Q: What does r²SCAN give for Mg₆As₂BiSb in Ama2, #40?
A: The hole effective mass (harmonic mean over directions) is 0.274 m_e.